With PBEsol, we obtain for a single W adatom on one layer of pseudomorphic Rh on Ru(0001) (remark: not checked against measurements; the added element's arrangement is assumed) a hopping barrier along the easiest diffusion direction of 0.570 eV.
With r2SCAN, we obtain for hydrogen interstitial (H_i) in amorphous InGaZnO4 (E_F = E_CBM, μ = ½E(H2)) (remark: a learned potential made the glass; not checked against measurements) a formation energy spread (1σ) over sites at charge +1 of 0.23 eV and an RMS deviation of the formation energy from its site average (q = -1, q = -1 limited to hydride configurations) of 0.29 eV.
With transition-state theory on optB88-vdW//r2SCAN+rVV10, we obtain for (cyclopentadienyl)trimethoxohafnium adsorbed on a full inhibitor layer of acetic acid (bound by AcOH + OH* → C2H3O2* + H2O; 3.4 per nm²) on amorphous SiO2 film surface with an areal OH density of 4.1/nm² (in-plane cell area 1.45 nm², pressure of the gas 10 Pa) (remark: not checked against measurements; one patch of a glass that a learned potential made; the slab has a lower form; with estimated vibrations) a log10 of the equilibrium fractional coverage by the intact molecule at 250 °C, ignoring reactions of -9.8.
With HSE06, we obtain for Pd_Hf in monoclinic hafnium(IV) oxide (P21/c) (total magnetic moment 0 μB for q = -2 and 1 μB for q = -3) (remark: such values missed their lab check) a reorganization energy in charge state -2, from the optimized geometry of charge state -3 of 1.34 eV, a HR factor, q = -2, starting at the q = -3 geometry of 26, a ħω_eff, charge state q = -2, along the -2/-3 configuration coordinate of 47 meV, a reorganization energy in charge state -3, from the optimized geometry of charge state -2 of 1.31 eV, a HR factor, q = -3, starting at the q = -2 geometry of 28 and a ħω_eff, charge state q = -3, along the -2/-3 configuration coordinate of 42 meV.
Calculations on a C atom (bonded to 2 H and 2 C; C-C 1.51 to 1.52 Å) of intact adsorbed BuSH on Mo(110), with half a layer of O in threefold hollows (2×1) (coverage 0.89 per nm²) with r2SCAN ΔSCF on r2SCAN+rVV10 geometries (remark: its lab check passed, but had no case like this; at best metastable, as a reacted form is lower) yield a C 1s core-electron binding energy (CEBE) from E_F on a scale anchored to one measured line of 284.74 eV.
Calculations on the gas-phase reaction BiH2(OMe) → BiH + MeOH with transition-state theory on ωB97M-V//PBE0-D3(BJ) (remark: not checked against measurements; the products need a change of spin) yield a log10 of the high-pressure-limit rate constant in s⁻¹ at 200 °C of -3.8, a log10 of the high-pressure-limit rate constant in s⁻¹ at 300 °C of -0.8 and a log10 of the high-pressure-limit rate constant in s⁻¹ at 400 °C of 1.3.
Calculations on one H atom on freestanding N-doped porous graphene (one C₆ ring removed, N substituting for the 6 rim atoms) with r2SCAN+rVV10 (remark: barely checked against measurements) yield an adsorption energy at the most favorable site (isolated-atom reference, positive if exothermic) of 3.43 eV, an energy relative to ½ H2 (at its deepest site) of -1.10 eV and an energy relative to an adatom on the pristine sheet (at its deepest site) of -2.57 eV.
Calculations on a Cl atom (bonded to Si of the surface; one of 2 alike) of reacted MoOCl4 (split into Cl2MoO (on Si) and 2 × Cl (on Si)) on bare Si(100), with buckled dimers (p(2×2)) (coverage 0.85 per nm²) with r2SCAN+rVV10 (remark: other products may be lower) yield an adsorbate–surface Cl–Si bond length of 2.07 angstrom and a vertical offset Δz from the highest non-H atom of the pre-adsorption surface of 1.6 angstrom.